First-principles data

## rhombohedral In₂Ga₃Al₂P₇ in R3m, uniaxially strained by +0.75% along [1-100]
DFT-PBEsol results
hole mass (harmonic mean over directions): 0.279 m_e
energy relative to the unstrained cell: 0.413 meV/atom
uniaxial stress, positive in tension: 0.858 GPa

## triclinic C₅₁H₃₃Cl₃O₄S₄ in P1, external pressure of 2 GPa
rVV10 results
remark: without LO-TO splitting
highest zone-center phonon frequency: 3174 cm⁻¹

## monoclinic Mo₅Cu₂ in C2/m
HISS results
density of states within about 0.2 eV of the Fermi level: 0.407 states/eV per atom

## rhombohedral Ti₃Ag₃Ir₂ in R-3m
SevenNet-l3i5 (machine-learned potential) results
remark: without LO-TO splitting
highest zone-center phonon frequency: 210 cm⁻¹

## MnAs2O6 in P-31m, spins parallel
PBE0 results
largest spin moment on one atom: 4.622 μB

## tetragonal Nb₅W₄Co in P4/mmm, (100) in-plane biaxial strain of +3%
DFT-r2SCAN results
remark: not the ground state; doubtful
volume: 17 Å³ per atom

## InTlF6 in R-3, on the lattice of InRhF6
N12-SX results
calculated band gap: 4.8 eV

## cubic TaNiAgAl in F-43m
SevenNet-0 (machine-learned potential) results
bulk modulus: 164 GPa

## TlAlPo2 in I4/mcm
DFT-r2SCAN results
onset of strong absorption (10 per μm): 1.769 eV
reflectance at 589 nm: 39.48 %
refractive index at 589 nm: 4.192
extinction coefficient at 589 nm: 0.868
refractive index at 193 nm: 1.236
extinction coefficient at 193 nm: 2.284

## AlPSe in P21/m
HSE06+D3 results
calculated smallest direct gap: 1.653 eV
shear modulus (Hill average): 10.05 GPa
Young's modulus (Hill average): 25.56 GPa
Poisson's ratio (Hill average): 0.272

## Sn₂SeTe, 2D slab, -1% in-plane biaxial strain
vdW-DF3-opt2 results
calculated band gap: 0.8 eV

## Li3WO3H3 in R3
MACE-MPA-0 (machine-learned potential) results
lowest optical phonon at the zone centre (negative if imaginary): 170.9 cm⁻¹

## AgAlGeS4 in I-4
DFT-HSE06 results
calculated band gap: 3.4 eV

## WInOBr4 in C2/m, -1.5% biaxial strain in the (100) plane
r2SCAN+rVV10 results
density of states within about 0.2 eV of the Fermi level: 0.796 states/eV per atom

## rhombohedral LaNiCu₂ in R3m
PET-OMat-S (machine-learned potential) results
elastic constant C44: 16.61 GPa
Poisson's ratio (Hill average): 0.353
longitudinal speed of sound in a polycrystal: 3.892 km/s
transverse speed of sound in a polycrystal: 1.857 km/s
elastic Debye temperature: 236.6 K

## tetragonal Fe₂TlS₂ in I4/mmm
SCAN results
density of states within about 0.2 eV of the Fermi level: 0.324 states/eV per atom

## FePt2Ni in P2/m
AM05 results
remark: doubtful: it includes the strain energy of another functional's geometry
formation energy: -0.1 eV per atom

## akimotoite (MgSiO3) in R-3
TASK results
onset of strong absorption (10 per μm): 9.533 eV
reflectance at 589 nm: 5.426 %
refractive index at 589 nm: 1.607
extinction coefficient at 589 nm: 0.000
refractive index at 193 nm: 1.700
extinction coefficient at 193 nm: 0.000
expt.: MgSiO3 (enstatite): refractive index = 1.66 (at 589 nm, single listed value)

## triclinic C₁₂H₁₁Cl₃CoN₆ in P-1, external pressure of 2 GPa
PBEsol+DMFT results
largest lasting moment of a d shell in the paramagnet: 2.826 μB
largest instantaneous moment of a d shell: 2.860 μB

## orthorhombic Ag₂TiS₂Te in Cmc2₁
TPSSh results
calculated band gap: 1.3 eV

## trigonal Ta₂TiSi₂C₅ in P3m1, P3m1 ordering, 20% unlike pairs
DFT-PBEsol results
density of states within about 0.4 eV of the Fermi level: 0.347 states/eV per atom

## rutile vanadium dioxide, uniaxially strained by -0.75% along [110]
DFT-PBEsol results
density of states within about 0.2 eV of the Fermi level: 0.502 states/eV per atom
spin polarisation near the Fermi level: 83.79 %
largest spin moment on one atom: 0.869 μB
energy relative to the unstrained cell: 0.790 meV/atom
uniaxial stress, positive in tension: -3.621 GPa

## rhombohedral Cd₃MgS₂Te₂ in R3m
DFT-HSE06 results
mean electron effective mass: 0.16 electron masses

## tetragonal Al₄GaN₄As in I-4m2, +3% uniaxial deformation along [001], cell otherwise fixed
MVS results
density of states within about 0.2 eV of the Fermi level: 0.099 states/eV per atom